Computed values

- Co5InAl4 [P4/mmm], (110) surface, 8.0 Å film: DFT-PBEsol nearest-neighbor distance averaged over all atoms 2.437 angstrom, distance between the top and bottom atomic planes of the slab 6.890 angstrom, minimum atomic pair distance r_min 2.382 angstrom
- In3Al2N3P2 [Cm, No. 8], point defect Pb_In (site 2 of 3), 1/9 substitution: optB86b-vdW (remark: doubtful: it includes the strain energy of another functional's geometry) ΔE_sub 1.75 eV
- (11-20)-oriented NiCu3Al3 surface [R3m, No. 160], 6.7 Å thin film: HSEsol (remark: doubtful: it includes the strain energy of another functional's geometry) specific surface energy 1.55 J m-2
- (100)-oriented RbLiO surface [Pnma, No. 62], 9.7 Å thin film: WC (remark: doubtful) theoretical bandgap energy 1.87 eV
- InSbSe2 [R-3m], (10-10) surface, 12.0 Å film: DFT (LDA) (remark: doubtful: it includes the strain energy of another functional's geometry) specific surface energy 0.45 J m-2
- ordered Zr1.75Ti0.25Si [Amm2, No. 38]: TM density of states N(E) averaged over approximately EF ± 0.4 eV 0.597 states/eV per atom
- CoS2O6F2 [P-3]: r2SCAN+rVV10 volume 12.8 Å³ per atom
- LuCuAs2 [P4/nmm], (100) surface, 5.7 Å film: DFT-r2SCAN work function φ 4.60 eV
- Cu2HgSiS2Se2 [C2, No. 5], point defect B_Si, 1/4 substitution: DFT-PBEsol theoretical largest gap near EF 0.256 eV, theoretical gap between the highest occupied and lowest unoccupied levels 0.000 eV
- ordered Si0.5Ge0.5 [C2, No. 5]: DFT-r2SCAN theoretical largest gap near EF 0.673 eV, theoretical gap between the highest occupied and lowest unoccupied levels 0.673 eV; vs observed: Si0.5Ge0.5 (alloy, amorphous): optical gap = 1.43 eV (film, hydrogenated a-Si,Ge:H, about 50 at.% Ge, magnetron sputtered, Tauc plot)
- ruthenium diselenide [C2/m, No. 12]: rev-vdW-DF2 E_form -0.33 eV/atom; vs observed: RuSe2 (pyrite type, Pa-3): formation enthalpy = -161.5 kJ/mol (298 K)
- Ru4Pd4SbAs3 [P-43m, No. 215]: DFT-r2SCAN mass density 9.870 g/cm³, nearest-neighbor distance averaged over all atoms 2.504 angstrom, lattice parameter a 5.828 angstrom, average distance from Sb to its 8 nearest neighbors 2.593 angstrom, average distance from As to its 8 nearest neighbors 2.501 angstrom
- γ-pearl ash, neutral point defect Va_C, supercell size: 24 atoms, reference: pure elements: DFT-PBEsol formation energy 6.68 eV
- Cs2TcBr4I2 [I4/mmm], (101) surface, 12.4 Å film: MS-PBEl (remark: doubtful: it includes the strain energy of another functional's geometry) specific surface energy 0.02 J m-2
- CaCu2AlS4 [I-42m], Ge substituting for Al, 1 in 4: AM05 (remark: doubtful: it includes the strain energy of another functional's geometry) ΔE_sub 1.48 eV
- Mg6FePd5In2 [P1], close pair: DFT-PBEsol density of states N(E) averaged over approximately EF ± 0.4 eV 0.425 states/eV per atom, electron spin polarization in an energy window around EF -15.45 %, total spin moment per cell 3.561 Bohr magnetons, highest spin moment of any atom 2.085 Bohr magnetons, pair binding energy (negative = bound) -0.243 eV
- Ca3GeN3 [R-3, No. 148], neutral point defect Va_Ca, supercell size: 28 atoms, reference: pure elements: MACE-MPA-0 (machine-learned potential) formation energy 3.09 eV
- GdNi2O4 [I41/a, No. 88]: DFT-HSE06 density of states N(E) averaged over approximately EF ± 0.4 eV 0.064 states/eV per atom, electron spin polarization in an energy window around EF -100 %, highest spin moment of any atom 6.944 Bohr magnetons
- Ti4AuZn [P4/mmm, No. 123], point defect W_Ti (next to 8 Ti and 4 Zn), 1/16 substitution: N12 ΔE_sub 1.07 eV
- (001)-oriented Ca8Mg2Rh surface [C2/m, No. 12], 13.4 Å thin film: r2SCAN-L density of states N(E) averaged over approximately EF ± 0.2 eV 0.957 states/eV per atom
- tritin tetraoxide [P21/c, No. 14], point defect As_O (site 1 of 2), 1/16 substitution: r2SCAN+rVV10 ΔE_sub 5.52 eV
- (110)-oriented Ta3Ru surface [Fm-3m, No. 225], 4.5 Å thin film: DFT-PBEsol work function φ 4.50 eV
- CuMn2InSe4 [I-42m], neutral O interstitial, 32-atom cell, from the pure elements: optPBE-vdW (remark: doubtful: it includes the strain energy of another functional's geometry) formation energy -0.28 eV
- HfZrVS6 [P312, No. 149]: rVV10 elastic stiffness c13 14.27 GPa, elastic stiffness c33 45.88 GPa, elastic stiffness c44 10.07 GPa, highest spin moment of any atom 1.055 Bohr magnetons, Hill-averaged Poisson ratio 0.255